Simulation summary

a free-standing (111) film of 6 cation layers cut from polar orthorhombic (Pca21) ZrO2, polar axis c, with 1 × (OH⁻ added on the positive face and H⁺ added on the negative face), doped with 1 Ti for Zr per 46 Å² cell, dopants in the middle layers / r2SCAN on r2SCAN+rVV10 geometries (remark: not checked against measurements) / dopant solution energy (rutile TiO₂ consumed, monoclinic ZrO₂ formed): 0.423 eV per Ti
unsupported (101) nanosheet comprising 6 cationic layers of t-Hf₀.₅Zr₀.₅O₂ (P42/nmc), indexed on a 3.6 × 3.6 × 5.2 Å cell, Hf and Zr in alternate planes, with 2 H2O taken up on each face, doped with 1 Ti for Hf per 45 Å² cell, dopants in the outermost cation layer at the face with the higher vacuum level before doping / r2SCAN on r2SCAN+rVV10 geometries (remark: not checked against measurements) / dopant solution energy (rutile TiO₂ consumed, monoclinic HfO₂ formed): -0.036 eV per Ti